- OH-terminated SiO2(101) (α-cristobalite, single silanols, 4.9 OH nm⁻²), etch step (*O)3Si(OCH3) + HF(g) + H2O(g) → (*O)3SiF + CH3OH(g) + H2O(g) (HF replacing OCH3, with H2O as the proton's relay), in-plane cell area of 1.63 nm²: transition-state theory on HSE06-D3(BJ)//r²SCAN+rVV10 with a ωB97M-V cluster correction (remark: r2SCAN+rVV10 missed its lab check on barriers) log10 of the rate constant of crossing the barrier in s⁻¹ (from the adsorbed state, 25 °C) -10.6, log10 of the rate constant of crossing the barrier in s⁻¹ (from the adsorbed state, 250 °C) -1.5, log10 of the rate constant of crossing the barrier in s⁻¹ (from the adsorbed state, 600 °C) 3.3
- 2×1-reconstructed Si(001), otherwise Br-terminated, reaction Ge2H6(g) → GeH3* + GeH3* (dissociative adsorption) at the two atoms of one dimer (bare Si and bare Si), surface supercell of 2.36 nm²: transition-state theory on HSE06-D3(BJ)//r²SCAN+rVV10 with a ωB97M-V cluster correction (remark: r2SCAN+rVV10 missed its lab check on barriers; a lower path may exist) log10 of the rate constant of crossing the barrier in s⁻¹ (from the adsorbed state, 800 °C) 9.4, log10 of the rate constant of crossing the barrier in s⁻¹ (from the adsorbed state, 1000 °C) 9.9
- otherwise H-passivated Si(110) surface, reaction Br* + H* → HBr(g) (recombinative desorption) at two bonded surface atoms (Ge-Br and Ge-H), surface supercell of 1.25 nm²: transition-state theory on HSE06-D3(BJ)//r²SCAN+rVV10 (remark: r2SCAN+rVV10 missed its lab check on barriers; the products lie above the transition state) log10 of the rate constant of crossing the barrier in s⁻¹ (400 °C) -1.8, log10 of the rate constant of crossing the barrier in s⁻¹ (600 °C) 1.7, log10 of the rate constant of crossing the barrier in s⁻¹ (800 °C) 3.9, log10 of the rate constant of crossing the barrier in s⁻¹ (1000 °C) 5.4